Simulation summary

Crystal  System  Method  Remark  ¹⁷O Fermi contact term [MHz]  Principal ¹⁷O HFCC (smallest in magnitude) [MHz]  Intermediate-magnitude principal value of the ¹⁷O hyperfine tensor [MHz]  Largest-magnitude principal value of the ¹⁷O hyperfine tensor [MHz]
amorphous In-Ga-Zn oxide (In:Ga:Zn = 1:1:2)  O atom (neighbours Ga at 1.87 Å (which has 3 O), Zn at 1.97 Å (4 O), In at 2.16 Å (5 O), Zn at 2.32 Å (5 O); 3.04 Å from the defect) at an O vacancy (charge +1; the missing O was bonded to 2 Ga and 1 Zn; nearest metals Ga at 1.6 Å, Ga at 2.0 Å, Zn at 2.3 Å, Zn at 3.5 Å and Ga at 3.6 Å)  r²SCAN  not checked against measurements; a learned potential made the glass; this form is never the stable one in HSE06  -38.9  -25.7  -25.8  -65.3
a-Ga-Zn-O (cation ratio Ga:Zn = 2:1)  O atom (neighbours Ga at 1.79 Å (which has 4 O), Ga at 1.85 Å (3 O), Zn at 1.95 Å (4 O); 2.83 Å from the defect) at an O vacancy holding one H (charge 0; as H on metal; the missing O was bonded to 2 Ga and 1 Zn; nearest metals Ga at 1.8 Å, Ga at 2.1 Å, Zn at 2.4 Å, Ga at 3.6 Å and Ga at 3.6 Å)  HSE06 on r²SCAN geometries  not checked against measurements; a learned potential made the glass; it may ionize in a larger cell; this form is never the stable one in HSE06  -70.0  -61.6  -61.8  -86.5
InGaZnO4 in a low-density amorphous state at 5.53 g/cm³  O atom (neighbours Ga at 1.81 Å (which has 3 O), Zn at 1.96 Å (4 O), In at 2.07 Å (5 O); 2.7 Å from the defect) at an O vacancy (charge +1; the missing O was bonded to 2 In, 1 Ga and 1 Zn; nearest metals Zn at 1.7 Å, Ga at 1.9 Å, In at 2.3 Å, In at 2.7 Å and Zn at 3.8 Å)  r²SCAN  not checked against measurements; a learned potential made the glass; this form is never the stable one in HSE06  -26.9  -13.2  -13.5  -53.9
amorphous In-Zn oxide (In:Zn = 1:1)  O atom (neighbours Zn at 2.11 Å (which has 4 O), In at 2.12 Å (5 O), In at 2.15 Å (5 O), In at 2.22 Å (6 O); 3.47 Å from the defect) at an O vacancy (charge +1; the missing O was bonded to 3 In and 1 Zn; nearest metals Zn at 1.8 Å, In at 2.1 Å, In at 2.1 Å, In at 2.9 Å and In at 3.1 Å)  HSE06 on r²SCAN geometries  not checked against measurements; a learned potential made the glass; it may ionize in a larger cell; this form is never the stable one in HSE06  -47.7  -38.2  -38.3  -66.6
a-Ga-Zn-O (cation ratio Ga:Zn = 1:2)  O atom (neighbours Zn at 1.89 Å (which has 3 O), Zn at 2.01 Å (4 O), Zn at 2.07 Å (4 O), Ga at 2.08 Å (4 O); 2.62 Å from the defect) at an O vacancy (charge +1; the missing O was bonded to 1 Ga and 3 Zn; nearest metals Ga at 1.9 Å, Zn at 2.2 Å, Zn at 2.3 Å, Zn at 2.5 Å and Zn at 3.5 Å)  HSE06 on r²SCAN geometries  not checked against measurements; a learned potential made the glass; it may ionize in a larger cell; this form is never the stable one in HSE06  -121  -112  -112  -140
In-Ga-Zn oxide (amorphous, 1:3:2 metal atomic ratio)  O atom (neighbours Ga at 1.83 Å (which has 4 O), Zn at 1.89 Å (4 O), Zn at 1.91 Å (4 O); 2.87 Å from the defect) at an O vacancy (charge +1; the missing O was bonded to 2 Ga and 2 Zn; nearest metals Zn at 1.4 Å, Ga at 1.8 Å, Zn at 2.3 Å, Ga at 2.3 Å and Ga at 3.4 Å)  HSE06 on r²SCAN geometries  not checked against measurements; a learned potential made the glass; this form is never the stable one in HSE06  -36.3  -24.2  -24.3  -60.4
In-Ga-Zn oxide (amorphous, 1:4:1 metal atomic ratio)  O atom (neighbours Ga at 1.87 Å (which has 4 O), Zn at 2.18 Å (4 O), Ga at 2.23 Å (4 O), In at 2.25 Å (6 O); 2.93 Å from the defect) at an O vacancy (charge +1; the missing O was bonded to 1 Ga and 2 Zn; nearest metals Zn at 1.6 Å, Ga at 2.0 Å, Zn at 2.2 Å, Ga at 3.2 Å and In at 3.6 Å)  HSE06 on r²SCAN geometries  not checked against measurements; a learned potential made the glass; this form is never the stable one in HSE06  -31.6  -21.2  -21.2  -52.5
a-In-Ga-O (cation ratio In:Ga = 2:1)  O atom (neighbours Ga at 1.90 Å (which has 4 O), In at 2.04 Å (4 O), In at 2.21 Å (6 O), In at 2.48 Å (6 O); 3.36 Å from the defect) at an O vacancy (charge +1; the missing O was bonded to 3 In and 1 Ga; nearest metals In at 1.9 Å, In at 2.1 Å, Ga at 2.2 Å, In at 2.7 Å and Ga at 3.3 Å)  HSE06 on r²SCAN geometries  not checked against measurements; a learned potential made the glass; this form is never the stable one in HSE06  -45.4  -35.3  -35.5  -65.3
In-Ga-Zn oxide (amorphous, 2:1:3 metal atomic ratio)  O atom (neighbours Zn at 1.96 Å (which has 4 O), Zn at 1.98 Å (4 O), Zn at 2.15 Å (4 O), In at 2.22 Å (6 O); H at 2.28 Å; 2.28 Å from the defect) at interstitial H (charge 0; as H on metal; nearest metals Zn at 1.7 Å, In at 2.0 Å, Zn at 2.8 Å, Zn at 2.9 Å and Zn at 3.0 Å)  LAK on r²SCAN geometries  a learned potential made the glass; the structure isn't a minimum in HSE06; this form is never the stable one in HSE06  -39.0  -13.7  -14.0  -89.5
a-In-Ga-O (cation ratio In:Ga = 3:1)  O atom (neighbours Ga at 1.81 Å (which has 3 O), Ga at 1.90 Å (5 O), In at 2.28 Å (6 O); 2.92 Å from the defect) at an O vacancy (charge +1; the missing O was bonded to 2 In and 1 Ga; nearest metals Ga at 2.0 Å, In at 2.3 Å, In at 2.4 Å, Ga at 2.9 Å and In at 3.5 Å)  LAK on r²SCAN geometries  not checked against measurements; a learned potential made the glass; it may ionize in a larger cell; this form is never the stable one in HSE06  -39.8  -33.5  -33.9  -51.9
a-Ga-Zn-O (cation ratio Ga:Zn = 5:1)  O atom (neighbours Ga at 1.90 Å (which has 3 O), Ga at 1.91 Å (5 O), Ga at 1.97 Å (5 O); 3.41 Å from the defect) at an O vacancy (charge +1; the missing O was bonded to 3 Ga; nearest metals Ga at 1.9 Å, Ga at 2.1 Å, Ga at 2.4 Å, Ga at 2.4 Å and Ga at 3.2 Å)  HSE06 on r²SCAN geometries  not checked against measurements; a learned potential made the glass; this form is never the stable one in HSE06  -63.1  -50.6  -50.8  -87.9
a-In-Zn-O (cation ratio In:Zn = 1:5)  O atom (neighbours Zn at 1.95 Å (which has 4 O), Zn at 1.98 Å (4 O), Zn at 2.02 Å (4 O), Zn at 2.03 Å (4 O); 2.31 Å from the defect) at interstitial H (charge 0; as H on metal; nearest metals Zn at 1.7 Å, Zn at 1.7 Å, Zn at 2.4 Å, Zn at 2.7 Å and Zn at 2.8 Å)  LAK on r²SCAN geometries  a learned potential made the glass; this form is never the stable one in HSE06  -51.0  -25.0  -25.0  -104
a-In-Ga-O (cation ratio In:Ga = 1:2)  O atom (neighbours Ga at 1.86 Å (which has 5 O), Ga at 1.90 Å (5 O), In at 2.12 Å (4 O); 3.18 Å from the defect) at an O vacancy (charge +1; the missing O was bonded to 1 In and 3 Ga; nearest metals In at 2.0 Å, Ga at 2.1 Å, Ga at 2.2 Å, Ga at 2.4 Å and Ga at 3.1 Å)  r²SCAN  not checked against measurements; a learned potential made the glass; this form is never the stable one in HSE06  -86.0  -74.0  -74.0  -110
In-Ga-Zn oxide (amorphous, 5:1:6 metal atomic ratio)  O atom (neighbours Ga at 1.86 Å (which has 3 O), Zn at 1.98 Å (4 O), Zn at 2.19 Å (4 O), In at 2.19 Å (5 O); 2.81 Å from the defect) at an O vacancy (charge +1; the missing O was bonded to 1 In, 1 Ga and 2 Zn; nearest metals Ga at 1.7 Å, Zn at 1.8 Å, Zn at 2.0 Å, In at 2.6 Å and Zn at 3.3 Å)  LAK on r²SCAN geometries  not checked against measurements; a learned potential made the glass; this form is never the stable one in HSE06  -27.4  -18.5  -18.6  -45.1
In-Ga-Zn oxide (amorphous, 4:2:3 metal atomic ratio)  O atom (neighbours In at 2.10 Å (which has 5 O), In at 2.11 Å (5 O), In at 2.17 Å (6 O); H at 2.09 Å; 2.09 Å from the defect) at interstitial H (charge 0; as H on metal; nearest metals Zn at 1.8 Å, Ga at 2.6 Å, Zn at 2.8 Å, In at 2.8 Å and In at 3.1 Å)  HSE06 on r²SCAN geometries  a learned potential made the glass; the structure isn't a minimum in HSE06; this form is never the stable one in HSE06  -44.3  -28.9  -29.2  -74.7
amorphous In-Ga-Zn oxide (In:Ga:Zn = 1:2:1)  O atom (neighbours Ga at 1.90 Å (which has 4 O), Zn at 1.96 Å (4 O), Zn at 2.00 Å (4 O); 2.09 Å from the defect) at an O vacancy (charge +1; the missing O was bonded to 1 In and 2 Ga; nearest metals Ga at 1.7 Å, In at 1.8 Å, Ga at 2.8 Å, Zn at 3.3 Å and Ga at 3.4 Å)  LAK on r²SCAN geometries  not checked against measurements; a learned potential made the glass; this form is never the stable one in HSE06  -65.2  -56.2  -56.4  -83.1
In-Ga-Zn oxide (amorphous, 5:1:3 metal atomic ratio)  O atom (neighbours Ga at 1.86 Å (which has 4 O), In at 2.09 Å (4 O), In at 2.37 Å (6 O), In at 2.43 Å (6 O); 3.34 Å from the defect) at an O vacancy (charge +1; the missing O was bonded to 4 In; nearest metals In at 2.0 Å, In at 2.4 Å, In at 2.6 Å, In at 2.6 Å and Zn at 3.3 Å)  HSE06 on r²SCAN geometries  not checked against measurements; a learned potential made the glass; it may ionize in a larger cell  -61.7  -49.8  -50.1  -85.2
amorphous Ga-Zn oxide (Ga:Zn = 1:1)  O atom (neighbours Ga at 1.81 Å (which has 4 O), Ga at 1.85 Å (3 O), Ga at 1.92 Å (5 O); 3.21 Å from the defect) at an O vacancy (charge +1; the missing O was bonded to 2 Ga and 2 Zn; nearest metals Ga at 1.7 Å, Zn at 2.0 Å, Ga at 2.5 Å, Zn at 2.7 Å and Zn at 2.9 Å)  HSE06 on r²SCAN geometries  not checked against measurements; a learned potential made the glass; this form is never the stable one in HSE06  -26.9  -17.5  -17.8  -45.2
amorphous Ga2O3  O atom (neighbours Ga at 1.86 Å (which has 4 O), Ga at 1.89 Å (3 O), Ga at 1.90 Å (5 O); 2.91 Å from the defect) at an O vacancy holding one H (charge 0; as H on metal; the missing O was bonded to 3 Ga; nearest metals Ga at 1.7 Å, Ga at 1.8 Å, Ga at 1.9 Å, Ga at 3.3 Å and Ga at 3.3 Å)  r²SCAN  not checked against measurements; a learned potential made the glass; this form is never the stable one in HSE06  -52.6  -43.2  -43.7  -70.9
amorphous In-Zn oxide (In:Zn = 1:2)  O atom (neighbours Zn at 1.90 Å (which has 4 O), Zn at 1.98 Å (3 O), Zn at 2.01 Å (4 O), In at 2.36 Å (6 O); 3.77 Å from the defect) at an O vacancy holding one H (charge 0; as H on metal; the missing O was bonded to 1 In and 3 Zn; nearest metals Zn at 2.0 Å, Zn at 2.2 Å, Zn at 2.3 Å, In at 2.4 Å and Zn at 2.7 Å)  HSE06 on r²SCAN geometries  not checked against measurements; a learned potential made the glass; it may ionize in a larger cell; this form is never the stable one in HSE06  -55.6  -43.4  -43.7  -79.7
amorphous In-Ga-Zn oxide (In:Ga:Zn = 2:1:1)  O atom (neighbours Zn at 2.02 Å (which has 4 O), In at 2.08 Å (4 O), In at 2.11 Å (4 O), In at 2.25 Å (6 O); 2.39 Å from the defect) at an O vacancy (charge +1; the missing O was bonded to 3 In and 1 Zn; nearest metals In at 1.4 Å, In at 2.5 Å, In at 2.6 Å, Zn at 2.6 Å and Zn at 3.6 Å)  r²SCAN  not checked against measurements; a learned potential made the glass; it may ionize in a larger cell; this form is never the stable one in HSE06  -93.0  -84.0  -84.0  -112
a-Ga-Zn-O (cation ratio Ga:Zn = 1:5)  O atom (neighbours Ga at 1.84 Å (which has 3 O), Ga at 1.93 Å (5 O), Zn at 2.10 Å (4 O), Zn at 2.17 Å (4 O); 2.33 Å from the defect) at an O vacancy (charge +1; the missing O was bonded to 1 Ga and 3 Zn; nearest metals Ga at 1.7 Å, Zn at 1.9 Å, Zn at 2.5 Å, Zn at 2.7 Å and Ga at 3.2 Å)  r²SCAN  not checked against measurements; a learned potential made the glass; this form is never the stable one in HSE06  -58.2  -44.8  -45.1  -84.8
amorphous In-Ga-Zn oxide (In:Ga:Zn = 1:3:6)  O atom (neighbours Ga at 1.90 Å (which has 3 O), Zn at 1.96 Å (3 O), Zn at 2.02 Å (4 O), In at 2.31 Å (6 O); 2.3 Å from the defect) at an O vacancy holding one H (charge 0; as H on metal; the missing O was bonded to 2 In, 1 Ga and 1 Zn; nearest metals In at 1.9 Å, Zn at 2.0 Å, Ga at 2.6 Å, In at 2.6 Å and Zn at 3.0 Å)  LAK on r²SCAN geometries  not checked against measurements; a learned potential made the glass; this form is never the stable one in HSE06  -59.0  -47.8  -48.0  -81.2
a-In-Zn-O (cation ratio In:Zn = 2:1)  O atom (neighbours Zn at 1.93 Å (which has 4 O), Zn at 2.01 Å (4 O), In at 2.19 Å (6 O), In at 2.34 Å (6 O); 2.45 Å from the defect) at interstitial H (charge 0; as H on metal; nearest metals Zn at 1.7 Å, Zn at 2.4 Å, In at 2.8 Å, In at 3.1 Å and Zn at 3.2 Å)  LAK on r²SCAN geometries  a learned potential made the glass; the structure isn't a minimum in HSE06; this form is never the stable one in HSE06  -40.0  -26.8  -27.2  -66.1